First-principles data

Task: estimate the transition-state theory on optB88-vdW//r²SCAN+rVV10 result for HfCl4 adsorbed on a full inhibitor layer of butylamine (bound by BuNH2 → C4H10N* + ½ H2; 6.1 per nm²) on bare W(110) (1.48 nm² cell) (remark: not checked against measurements; with estimated vibrations).
Answer: log10 of the rate constant of molecular desorption in s⁻¹ (150 °C) 12.4

Task: estimate the transition-state theory on rev-vdW-DF2//r²SCAN+rVV10 result for bis(ethylbenzene)molybdenum adsorbed on a full inhibitor layer of bis(dimethylamino)dimethylsilane (bound by SiMe2(NMe2)2 + H* → SiC4H12N* + C2H7N; 2.1 per nm²) on amorphous SiO2 with 4.1 OH per nm² (1.45 nm² cell) (remark: not checked against measurements; one patch of a glass that a learned potential made; the slab has a lower form; with estimated vibrations).
Answer: log10 of the rate constant of molecular desorption in s⁻¹ (150 °C) 12.5

Q: What does transition-state theory on r²SCAN+rVV10 give for tricarbonyl(1,3-cyclohexadiene)ruthenium adsorbed on a full inhibitor layer of butylphosphonic acid (bound by BuPO3H2 → PC4H10O3* + ½ H2; 5.6 per nm²), less one molecule per cell, on bare TiN(100) slab (1.78 nm² supercell) (remark: not checked against measurements; with estimated vibrations)?
A: The log10 of the rate constant of molecular desorption in s⁻¹ (150 °C) is 12.4.

Task: estimate the transition-state theory on optB88-vdW//r²SCAN+rVV10 result for HfCl4 adsorbed on a full inhibitor layer of 3-hexyne (bound by hexyne → C6H9* + ½ H2; 3.2 per nm²), less one molecule per cell, on Ru(0001) (clean surface) (1.57 nm² supercell) (remark: not checked against measurements; it binds more strongly between the inhibitors; rates may be too high at low temperature; with estimated vibrations).
Answer: log10 of the rate constant of molecular desorption in s⁻¹ (150 °C) 11.5 and log10 of the rate constant of molecular desorption in s⁻¹ (250 °C) 12.5